Simulation summary

RPBE//r²SCAN+rVV10 gives the reaction O-H* + Ta(NtBu)(NEt2)3 → O-Ta(NtBu)(NEt2)2* + HNEt2 (first ligand exchange) on monoclinic HfO2(-111) with hydroxyl coverages of 2.3 OH/nm² (terminal) and 2.3 OH/nm² (bridging) (1.31 nm² surface cell) (remark: r2SCAN+rVV10 missed its lab check on barriers) an Ea (relative to the adsorbed state) of -0.10 eV, a relative energy of the transition state (zero = separated reactants) of 1.54 eV, an Eb,rev referenced to the adsorbed products of 0.41 eV and an energetic span of the reaction path, desorption included (largest rise from any state to a later one) of 1.64 eV.
HSE06-D3(BJ)//r²SCAN+rVV10 predicts that the reaction Mo(CO)5* + H2 → Mo(CO)4(H2)* + CO on amorphous Ta2O5 substrate (OH coverage 4.7 nm⁻²) on which Mo(CO)6 has reacted to give surface-bound Mo(CO)5 and free CO (1.27 nm² supercell) (remark: not checked against measurements; one patch of a glass that a learned potential made; the adsorbed and transition states count from slightly different forms of the surface; the ligand could probably leave far faster unaided; the reference surface relaxed to a lower form; the saddle may be that of another motion; the slab has a lower form) has an activation energy Ea referenced to the adsorbed state of 1.00 eV.
rev-vdW-DF2//r²SCAN+rVV10 predicts that the reaction O-H* + O-AlCl2* → (O)2AlCl* + HCl (later ligand exchange; following O-H* + AlCl3 → O-AlCl2* + HCl; the grafted Al is bonded to one O and two OH of the surface) on hydroxylated α-Al2O3(0001), with 15.3 bridging OH per nm² (1.37 nm² cell) (remark: r2SCAN+rVV10 missed its lab check on barriers; the saddle covers only part of the step) has a forward activation energy of 0.53 eV, an Eb,rev referenced to the adsorbed products of 0.15 eV and an energetic span of the reaction path, desorption included (largest rise from any state to a later one) of 0.79 eV.
RPBE//r²SCAN+rVV10 predicts that the reaction H2O(g) → OH* + H* (dissociative adsorption) at neighbouring atoms of two dimers in one row (bare Ge and bare Ge) on adsorbate-free Si(001)-(2×1) (2.36 nm² surface cell) (remark: r2SCAN+rVV10 missed its lab check on barriers; a state with two lone dangling bonds may have a lower, spin-polarized form; the adsorbed state is at another site) has an Ea (relative to the adsorbed state) of 1.08 eV.
ωB97M-V//r²SCAN+rVV10 predicts that the reaction Si3H8(g) + H* → Si2H5* + SiH4(g) (exchange with a surface group; the molecule's Si atom gives one of its own H atoms to the leaving group, and takes the surface's) at a surface Ge atom on H-covered Ge(110) (1.36 nm² cell) (remark: not checked against measurements) has an Ea (relative to the adsorbed state) of 1.70 eV, a relative energy of the transition state (zero = separated reactants) of 1.27 eV, an Eb,rev referenced to the adsorbed products of 2.03 eV and an energetic span of the reaction path, desorption included (largest rise from any state to a later one) of 1.70 eV.
RPBE//r²SCAN+rVV10 predicts that the etch step CHF3(g) → CHF2 (on 1 Ir) + F (on 1 Ir) (CHF3 breaking its C-F bond) on bare Ir(111) (1.02 nm² cell) (remark: not checked against measurements; a structure isn't fully relaxed) has an activation energy Ea, referenced to the adsorbed state of 2.14 eV, an apparent activation barrier relative to the separated reactants of 2.33 eV, a reverse barrier of 1.54 eV and an overall energy barrier (largest energy rise from any state to any later state) of 2.33 eV.
RPBE//r²SCAN+rVV10 predicts that the reaction H* + H* → H2(g) (recombinative desorption) at neighbouring atoms of two dimers in one row (Si-H and Si-H) on H-terminated Si(001)-(2×1) with a subsurface Sb neighbour (one atom, just below the reaction site) (2.36 nm² surface cell) (remark: r2SCAN+rVV10 missed its lab check on barriers; its electronic state is in doubt) has a forward activation energy of 1.42 eV and an Eb,rev referenced to the adsorbed products of 0.44 eV.
RPBE//r²SCAN+rVV10 gives the etch step CH2F2(g) → CH2F (on 1 O) + F (on 1 Zr) (CH2F2 breaking its C-F bond) on bare monoclinic ZrO2(-111) (1.33 nm² cell) (remark: not checked against measurements) a forward barrier from the adsorbed state of 1.40 eV, a transition state energy ETS referenced to the free reactants of 1.46 eV, a reverse barrier of 2.74 eV and an overall activation energy (maximum energy increase from any state to any subsequent state) of 1.46 eV.
optB88-vdW//r²SCAN+rVV10 gives the reaction N-H* + Hf(OtBu)4 → N-Hf(OtBu)3* + tBuOH (Hf(OtBu)4 = tetrakis(tert-butoxo)hafnium) at a full inhibitor layer of acetic acid (bound by AcOH + NH2* → C2H3O2* + NH3; 4.3 per nm²), less one molecule per cell, on amorphous Si3N4 with surface densities of 4.3 NH2 and 4.3 NH per nm² (1.16 nm² supercell) (remark: not checked against measurements; crowded by its periodic images; its edge-sharing tetrahedra may be unusually reactive; one patch of a glass that a learned potential made; the slab has a lower form) an activation energy Ea referenced to the adsorbed state of 2.15 eV.
HSE06-D3(BJ)//r²SCAN+rVV10 gives the reaction SiH4(g) → SiH3* + H* (dissociative adsorption) at two top atoms that surface each other across a trough (bare Si and bare Si) on H-terminated Si(110) except at the reaction site (1.25 nm² surface cell) (remark: r2SCAN+rVV10 missed its lab check on barriers; a barrierless path may exist) an Ea (relative to the adsorbed state) of 0.12 eV, a relative energy of the transition state (zero = separated reactants) of -0.16 eV, a reverse barrier of 2.35 eV and an overall activation energy, largest rise from any state to a later one of 0.12 eV.
HSE06-D3(BJ)//r²SCAN+rVV10 gives the etch step (*O)SiF3 + CF2(g) → SiF3-CF2-*O (CF2 inserting into the Si-O back bond; once the site has reacted with 2 HF) on α-cristobalite SiO2(101) with 4.9 single silanols per nm² (1.63 nm² cell) (remark: r2SCAN+rVV10 missed its lab check on barriers) a forward barrier from the adsorbed state of 0.86 eV, a transition state energy ETS referenced to the free reactants of 0.53 eV and a reverse barrier of 1.36 eV.
PBE0-D3(BJ) on r²SCAN+rVV10 geometries gives the reaction Si-N + H2 → Si-H + H-N of one molecule with one Si-N bond in a-SiOCN containing 11 at.% H (Si40O40N18C10H14 cell) (at the bond with the most stable TS found) (remark: barely checked against measurements; the glass is a bond-switching model; probably about 0.2 eV too low, to judge by coupled cluster on molecules) a ΔE‡ relative to the molecule's lowest minimum beside the bond of 1.88 eV.
ωB97M-V//r²SCAN+rVV10 predicts that the reaction O-H* + GaMe3 → O-GaMe2* + CH4 (first ligand exchange) on hydroxylated wurtzite ZnO(0001), with 5.6 bridging OH per nm² (1.08 nm² cell) (remark: r2SCAN+rVV10 missed its lab check on barriers; a more strongly bound state lies off this path; the polar slab has an unscreened field) has an Ea (relative to the adsorbed state) of 1.39 eV.
rev-vdW-DF2//r²SCAN+rVV10 predicts that the etch step *WO2 + *Cl → WO2Cl(g) (the W is an adatom, and takes Cl from the terrace) on W(110) whose terrace holds 0.9 Cl atoms per nm² (1.13 nm² surface cell) (remark: not checked against measurements; a higher saddle may lie on the way) has a barrier height of 0.94 eV and a reverse barrier height referenced to the adsorbed products of 0.25 eV.
r²SCAN+rVV10 gives the reaction O-H* + SiCl4 → O-SiCl3* + HCl (first ligand exchange) on OH-terminated amorphous InGaZnO4 (6.9 OH nm⁻²) (1.16 nm² supercell) (remark: this method missed its lab check on barriers; a higher saddle may lie on the way; one patch of a glass that a learned potential made) a forward barrier from the adsorbed state of 0.64 eV, a transition state energy ETS referenced to the non-interacting reactants of -0.60 eV, a reverse activation barrier Ea,r with respect to the adsorbed products of 0.64 eV and an overall barrier for reaction and desorption, taken as the largest uphill energy difference from any earlier to any later state of 0.64 eV.
ωB97M-V//r²SCAN+rVV10 gives the ligand transfer F* + Hhfac → hfac* + HF, which hands hfac to a top Zr atom (originally bonded to 6 F) on β-ZrF4(100) (1.54 nm² cell) (remark: r2SCAN+rVV10 missed its lab check on barriers) an activation energy Ea, referenced to the adsorbed state of 0.62 eV, an apparent activation barrier relative to the separated reactants of -0.80 eV, a reverse barrier height referenced to the adsorbed products of 0.42 eV and an effective barrier including desorption, defined as the largest rise from any state to a later state of 0.75 eV.
RPBE//r²SCAN+rVV10 predicts that the ligand transfer F* + SiHCl(CH3)2 → H* + SiFCl(CH3)2, which hands H to a top In atom (originally bonded to 3 O and 3 F) on surface-fluorinated bixbyite In2O3(111) (F coverage: 3.4 atoms/nm²) (1.78 nm² surface cell) (remark: r2SCAN+rVV10 missed its lab check on barriers) has an activation energy Ea, referenced to the adsorbed state of 1.08 eV, an apparent activation barrier relative to the separated reactants of 1.46 eV, a reverse barrier height referenced to the adsorbed products of 1.16 eV and an effective barrier including desorption, defined as the largest rise from any state to a later state of 1.46 eV.
r²SCAN+rVV10 predicts that the reaction MoF6 → MoF5* + F* on Cu2O(100) model of the Cu native oxide, with 5.6 bridging OH sites per nm² (1.43 nm² supercell) (remark: this method missed its lab check on barriers; a spin crossing wasn't calculated; a structure isn't fully relaxed; an electron probably moves on adsorption; the adsorbed molecule is an ion) has an activation energy Ea referenced to the adsorbed state of 0.96 eV.
r²SCAN+rVV10 gives the reaction Mo(cht)(CO)3 → Mo(cht)(CO)2* + CO* (Mo(cht)(CO)3 = tricarbonyl(cycloheptatriene)molybdenum) on bare Ru(0001) surface (1.01 nm² supercell) (remark: this method missed its lab check on barriers; a higher saddle may lie on the way; a lower path may exist; the adsorbed molecule has a nearly broken bond) an activation energy Ea referenced to the adsorbed state of 0.63 eV.
r²SCAN+rVV10 predicts that the reaction [C4H9O3P]H* + MoO2Cl2 → [C4H9O3P]MoOCl2(OH)* at a full inhibitor layer of butylphosphonic acid (bound by BuPO3H2 → PC4H10O3* + ½ H2; 5.9 per nm²) on bare Mo(110) surface (1.54 nm² supercell) (remark: not checked against measurements; a higher saddle may lie on the way; the adsorbed precursor is ionized, so this holds only at about one per cell) has an activation energy Ea referenced to the adsorbed state of 2.60 eV.
rev-vdW-DF2//r²SCAN+rVV10 predicts that the reaction imidazole → C3H3N2* + H* (by C-H scission, on the surface's metal atoms) on bare TiN(100) (1.16 nm² cell) (remark: r2SCAN+rVV10 missed its lab check on barriers; its electronic state is in doubt) has an activation energy Ea referenced to the adsorbed state of 1.17 eV and a ΔETS (vs. separated reactants) of 0.14 eV.
r²SCAN+rVV10 predicts that the reaction N-H* + N-AlMeCl* → (N)2AlCl* + CH4 (later ligand exchange; following N-H* + AlMe2Cl → N-AlMeCl* + CH4; the grafted Al is bonded to one N and one NH2 of the surface) on AlN(10-10), with one NH2 on each top Al and one H on each top N (0.93 nm² cell) (remark: this method missed its lab check on barriers; may be largely strain) has a forward activation energy of 1.63 eV and an Eb,rev referenced to the adsorbed products of 1.16 eV.
ωB97M-V//r²SCAN+rVV10 predicts that the ligand transfer F* + Al(CH3)3 → CH3* + AlF(CH3)2, which hands CH3 to a top Al atom (originally bonded to 5 F) on α-AlF3(11-20) (1.39 nm² surface cell) (remark: r2SCAN+rVV10 missed its lab check on barriers; a higher saddle may lie on the way) has an activation energy Ea, referenced to the adsorbed state of 0.25 eV, an apparent activation barrier relative to the separated reactants of -1.73 eV, a reverse barrier height referenced to the adsorbed products of 0.42 eV and an effective barrier including desorption, defined as the largest rise from any state to a later state of 1.81 eV.
r²SCAN+rVV10 predicts that the reaction Si(nPr)(OMe)3 → Si(nPr)(OMe)2* + OMe* (Si(nPr)(OMe)3 = trimethoxy(propyl)silane) on amorphous TiO2 with 4.1 OH per nm² (1.46 nm² cell) (remark: this method missed its lab check on barriers; one patch of a glass that a learned potential made) has an activation energy Ea referenced to the adsorbed state of 0.20 eV and a ΔETS (vs. separated reactants) of -1.20 eV.